Calculated properties

sulfur at a Σ5 (001) twist grain boundary in face-centered cubic copper, 1.56 solute atoms/nm²
functional: r²SCAN
remark: this method missed its lab check
most negative segregation energy among the sites, from the most stable site in bulk Cu (negative = attractive): -0.70 eV